According to RPBE on rescaled PBEsol geometries, a freestanding (100) thin film (t = 2.96 nm) of AlCo in Pm-3m (21 atomic layers, Al-terminated on both sides, T = 300 K, transport along [011]) (remark: not checked against measurements) has a ballistic conductance per width of 17.3 G₀/nm, a ballistic conductance per cross-sectional area of 0.445 ×10¹⁵ S/m², a ratio to the bulk's ballistic conductance per area of 1.06, a ratio to the bulk's conductivity (at the same constant relaxation time) of 1.04 and a share of the ballistic conductance in the majority spin channel of 65 %.

At the r2SCAN level, an O atom (bonded to 3 In and 1 Zn at 2.06 to 2.17 Å) in amorphous InZnO_x (In/Zn = 1/1) (melt-quench model no. 1, without defects) (remark: such values missed their lab check; a learned potential made the glass) shows a quadrupole coupling C_Q of ¹⁷O of -2.78 MHz and a field-gradient asymmetry η of 0.63.

According to LAK with a full core hole on r2SCAN geometries, an O atom (neighbours Ga at 1.85 Å (which has 5 O), In at 2.05 Å (5 O), In at 2.05 Å (4 O)) in amorphous indium gallium zinc oxide with an atomic ratio of In:Ga:Zn = 4:1:1 (no defects, quench #2, broadening = 1 eV, energy calibrated to expt. ZnO peak) (remark: not checked against measurements; a learned potential made the glass) has a peak cross-section of the O K-edge absorption (1st of 2 peaks) of 1.14 Mb and a peak cross-section of the O K-edge absorption (2nd of 2 peaks) of 1.01 Mb.

At the r2SCAN level, an O atom (bonded to 1 In and 3 Zn at 1.88 to 2.31 Å) in amorphous In-Ga-Zn oxide (In:Ga:Zn = 2:1:3) (defect-free, quenched sample 1) (remark: such values missed their lab check; a learned potential made the glass) shows a quadrupole coupling C_Q of ¹⁷O of -3.31 MHz and a field-gradient asymmetry η of 0.70.

At the RPBE//rev-vdW-DF2 level, SiCl2CH3 on Si-terminated hexagonal MoSi2(10-11) (remark: the same calculation in rev-vdW-DF2 missed its lab check) shows a formation energy (against CH4(g), SiH4(g), HCl(g) and H2(g)) of -1.21 eV.

At the rev-vdW-DF2 level, CH3C(O)O* → CH2C(O)O* + H* on Ir(111) (remark: this method missed its lab check) shows an activation barrier from the adsorbed reactant of 1.30 eV.

At the r2SCAN level, a Ga atom (bonded to 4 O at 1.87 Å) in amorphous indium gallium zinc oxide with an atomic ratio of In:Ga:Zn = 1:3:2 (melt-quench model no. 7, without defects) (remark: such values missed their lab check; a learned potential made the glass) shows a quadrupole coupling C_Q of ⁷¹Ga of 34.8 MHz and a field-gradient asymmetry η of 0.03.

According to r2SCAN+rVV10, the reaction Ru(tmm)(CO)3 → Ru(tmm)(CO)2* + CO (Ru(tmm)(CO)3 = tricarbonyl(trimethylenemethane)ruthenium) at a full inhibitor layer of ethanol (bound by EtOH + OH* → C2H5O* + H2O; 4.1 per nm²) on a-TiO2 (4.1 OH/nm²) (1.46 nm² supercell) (remark: one patch of a glass that a learned potential made) has a Bader charge of the reacting O atom at the transition state of -1.11 e, a Bader charge of the reacting Ru atom at the transition state of 0.88 e and a Bader charge of the reacting C atom at the transition state of 1.18 e.

At the r2SCAN+rVV10 on rev-vdW-DF2 geometries level, an ordered monolayer of the sulfonic acid C10H5F17O3S (R-SO3H → RSO3* + ½ H2, R = 1H,1H,2H,2H-perfluorodecyl) on clean W(110) (remark: this kind of calculation missed its lab check) shows a packing density with the lowest energy per molecule (out of 2.36, 2.83 and 3.54) of 3.54 molecules/nm².

According to r2SCAN+rVV10, the TiF4 adsorption complex on clean Co(0001) (non-dissociative adsorption, θ = 1.19 nm⁻²) has a net Bader charge on the adsorbate of -0.65 e, a work function change on adsorption of 0.58 eV and a magnitude of the adsorbate's Hirshfeld spin moment of 0.31 μB.

According to LDA, (Ga, Nb) co-doped monoclinic HfO2 (P21/c) with 12.5% Ga and 12.5% Nb on the cation sites (stress-free, Hf24Ga4Nb4O64 SQS supercell, one configuration) (remark: not checked against measurements) has a mean optical permittivity of 5.22.

According to scalar-relativistic r2SCAN, the In–Lu pair (neutral atoms, isolated) (most stable electronic state found, E = 0 for the dissociated atoms) (remark: not checked against measurements) has an interaction energy (1.5 Å apart) of 33.18 eV, an interaction energy (1.6 Å apart) of 22.47 eV, an interaction energy (1.8 Å apart) of 10.26 eV, an interaction energy (2 Å apart) of 4.167 eV, an interaction energy (2.2 Å apart) of 1.016 eV and an interaction energy (2.4 Å apart) of -0.592 eV.

According to RPBE//rev-vdW-DF2, the reaction Al(CH3CH(CH2)CH3)2* + TiI4* → Al(CH3CH(CH2)CH3)2I* + TiI3* on Al-terminated γ-TiAl(110) (remark: may include the slab's own magnetism; an adsorbed state has a lower form, perhaps behind a barrier; the program warned about an electronic state; close to its periodic image, so may depend on the cell's size; a lower minimum lies just before the saddle; no saddle was found on the path; the top lies below the separated reactants or products) has an energy of the proposed path's top above the separately adsorbed reactants of -0.71 eV.

At the r2SCAN-D4//PBE0-D3(BJ) level, the gas-phase reaction Si2Cl6 + NH3 → SiCl3(NH2) + SiHCl3 (remark: not checked against measurements) shows a reaction enthalpy at 298 K of -70.2 kJ/mol.

According to ωB97M-V//ωB97X-D3(BJ), gas-phase negative ion formation via e⁻ + ZrH3Cl → ZrH3 + Cl⁻ (remark: not checked against measurements) has a thermochemical threshold energy at 0 K of 1.69 eV.

At the RPBE level, He migration by the interstitial mechanism in Rh in Fm-3m (path: the lowest for long-range travel) (remark: the same calculation in PBEsol missed its lab check) shows a migration volume (positive if pressure raises the barrier) of 1.0 Å³, a slope of the migration barrier with tensile biaxial strain in the (111) plane (minimum over orientations) of -76 meV/%, a slope of the migration barrier with tensile biaxial strain in the (111) plane (maximum over orientations) of 30 meV/%, a slope of the migration barrier with tensile strain under uniaxial stress along [100] (minimum over orientations) of -11 meV/% and a slope of the migration barrier with tensile strain under uniaxial stress along [100] (maximum over orientations) of 3 meV/%.

According to r2SCAN ΔSCF on r2SCAN+rVV10 geometries, a surface Zn atom (bonded to 4 O; 1.7 Å below the adsorbate-free surface's top heavy atom) beside reacted ZnMe2 (split into CH3Zn (on O) and CH3 (on In)) on clean amorphous InGaZnO4 surface (surface coverage 0.86 nm⁻²) (remark: its lab check passed, but had no case like this; one small patch, and a learned potential made the glass; its calibration, in a metal, may not carry over; other products may be lower) has a core-level Zn 2p3/2 binding energy (from the vacuum level of the adsorbate-free surface, calibrated to one measured line) of 1027.53 eV.

According to HSE06, a vacancy of Sc in cubic Sc2O3 in Ia-3 (in its lowest form at each charge) (remark: its two charges lie on unlike sites or axes; not checked against measurements) has a transition level above valence band (0/-3) of 1.79 eV, a pressure coefficient of the transition level's height above the valence band (0/-3) of 13 meV/GPa and a pressure coefficient of the transition level's depth below the conduction band (0/-3) of -5 meV/GPa.

At the transition-state theory on r2SCAN+rVV10 level, the reaction Mo(CO)6 → Mo(CO)5* + CO at a full inhibitor layer of benzotriazole (bound by benzotriazole + OH* → C6H4N3* + H2O; 3.6 per nm²) on a-Al2O3 (7.2 OH/nm²) (A = 1.11 nm², P = 10 Pa) (remark: not checked against measurements; from a constrained structure, not a true saddle; one patch of a glass that a learned potential made; the slab has a lower form; with estimated vibrations) shows a log10 of the prefactor of the reaction from the adsorbed state in s⁻¹ (250 °C) of 12.3 and a log10 of the rate constant of the reaction from the adsorbed state in s⁻¹ (250 °C) of -43.9.

At the HSE06 level, a C vacancy near the SiO2/4H-SiC(0001) and (000-1) interfaces (3.8 Å into the 4H-SiC from interface 1, the Si face, (0001), of 4H-SiC against SiO2, at a site bonded to 4 Si, Fermi level at the VBM of 4H-SiC, against graphite) (remark: one site in one model; not checked against measurements) shows a formation energy (charge +2) of 1.78 eV, a formation energy (charge +1) of 3.17 eV, a formation energy (charge 0) of 4.76 eV, a formation energy (charge -1) of 7.34 eV and a formation energy (charge -2) of 9.97 eV.

According to r2SCAN-D4//ωB97X-D3(BJ), gaseous IrS2 (name: iridium disulfide) (remark: not checked against measurements; a ground state's spin is unsure) has an adiabatic ionization energy (the cation is rearranged) of 9.21 eV.

At the r2SCAN+rVV10 level, HfO2 in the tetragonal P42/nmc phase with 6.25% gadolinium and 6.25% niobium substitution on the cation sublattice (stress-free, Hf28Gd2Nb2O64 SQS supercell, one configuration) (remark: not checked against measurements; the tetragonal cell is distorted, and is tetragonal only on average) shows a Hill bulk modulus of 198 GPa and a Hill shear modulus of 54 GPa.

According to ωB97M-V//ωB97X-D3(BJ), gaseous GeCl(NH3) (name: amminechlorogermanium) (remark: not checked against measurements) has an adiabatic electron affinity (the anion is in loosely held pieces) of 0.73 eV.

According to HSE06 on r2SCAN geometries, copper interstitial in amorphous Sc2O3 (charge q = +1, E_F − E_VBM = E_g/2, mean of the per-cell minimum-energy sites) (remark: not checked against measurements; a learned potential made the glass) has a solution energy (against a free Cu atom) of -2.34 eV.